{"formula": "LiFeAl2O6", "sg": "C2/m", "case": "Mn substituting for Fe, 1 in 5", "xc": "r²SCAN+rVV10", "remark": "not the ground state", "total magnetic moment per cell [μB]": 14, "largest local spin magnetic moment μ_spin [μB]": 2.562}
{"formula": "CsO3Cl", "sg": "R3m", "case": "sulfur-for-chlorine substitution (SCl), 1-in-7 replacement", "xc": "PBEsol", "total magnetic moment per cell [μB]": 1, "largest local spin magnetic moment μ_spin [μB]": 0.207}
{"formula": "orthorhombic MgGeN2", "case": "tungsten-for-magnesium substitution (WMg), 1-in-8 replacement", "xc": "PBEsol", "total magnetic moment per cell [μB]": 1.926}
{"formula": "Al2BiSbO8", "sg": "Cmmm", "case": "neutral vacancy on the aluminum sublattice (VAl), 24-site supercell", "xc": "PBE0-1/3", "total magnetic moment per cell [μB]": 3, "largest local spin magnetic moment μ_spin [μB]": 0.723}
{"formula": "scheelite LaNbO4", "case": "cerium-for-lanthanum substitution (CeLa), dopant: Ce, 25%", "xc": "PBEsol+SOC", "total magnetic moment per cell [μB]": 0.921, "largest local spin magnetic moment μ_spin [μB]": 0.858, "maximum absolute m_orb over all atomic sites [μB]": 0.596}
{"formula": "rock-salt GaN", "sg": "Fm-3m", "case": "Nb substituting for Ga, 1 in 27", "xc": "TASK", "remark": "doubtful: the moment doesn't fit the electron count, so bands are partly filled on this k-mesh", "total magnetic moment per cell [μB]": 1.556, "largest local spin magnetic moment μ_spin [μB]": 1.067}
{"formula": "Mg2SiO4", "sg": "Cmc21", "case": "niobium-for-silicon substitution (NbSi), 1-in-6 replacement", "xc": "PBEsol", "total magnetic moment per cell [μB]": 1, "largest local spin magnetic moment μ_spin [μB]": 0.430}
{"formula": "MgZn5S5Se", "sg": "P3m1", "case": "bismuth-for-selenium substitution (BiSe), 1-in-4 replacement", "xc": "LDA", "remark": "doubtful: the moment doesn't fit the electron count, so bands are partly filled on this k-mesh", "total magnetic moment per cell [μB]": 0.556, "largest local spin magnetic moment μ_spin [μB]": 0.212}
{"formula": "CsAuCdSe2", "sg": "C2/m", "case": "neutral vacancy on the cadmium sublattice (VCd), 30-site supercell", "xc": "r²SCAN+D4", "remark": "doubtful: the moment doesn't fit the electron count, so bands are partly filled on this k-mesh", "total magnetic moment per cell [μB]": 1.411, "largest local spin magnetic moment μ_spin [μB]": 0.216}
{"formula": "HgZn5Se6", "sg": "R3", "case": "neutral Hg-on-Se antisite (site 3 of 4), 24-atom cell", "xc": "r²SCAN", "remark": "doubtful", "total magnetic moment per cell [μB]": 0.448, "largest local spin magnetic moment μ_spin [μB]": 0.059}
{"formula": "CdSnZn2Te4", "sg": "I-4", "case": "In substituting for Cd, 1 in 4", "xc": "r²SCAN", "remark": "doubtful", "total magnetic moment per cell [μB]": 0.500, "largest local spin magnetic moment μ_spin [μB]": 0.127}
{"formula": "Cs2RbGaF6", "sg": "Fm-3m", "case": "neutral Rb vacancy, 40-atom cell", "xc": "BEEF-vdW", "total magnetic moment per cell [μB]": 1, "largest local spin magnetic moment μ_spin [μB]": 0.061}
{"formula": "perovskite CaSnO3", "case": "sodium-for-calcium substitution (NaCa), 1-in-8 replacement", "xc": "r²SCAN", "total magnetic moment per cell [μB]": 0.999, "largest local spin magnetic moment μ_spin [μB]": 0.169}
{"formula": "Bi2SSeI2", "case": "tellurium-for-iodine substitution (TeI) (site 2 of 2) in a sheet, 1-in-12 replacement", "xc": "PBEsol", "total magnetic moment per cell [μB]": 0.996, "largest local spin magnetic moment μ_spin [μB]": 0.231}
{"formula": "M-type GdTaO4", "sg": "C2/c", "case": "tin-for-tantalum substitution (SnTa), 1-in-4 replacement", "xc": "TASK", "total magnetic moment per cell [μB]": 27, "largest local spin magnetic moment μ_spin [μB]": 6.746}
{"formula": "HCrO2", "sg": "Cc", "case": "neutral oxygen interstitial (O_i), 32-site supercell", "xc": "MS-PBEl", "total magnetic moment per cell [μB]": 0.001, "largest local spin magnetic moment μ_spin [μB]": 2.842}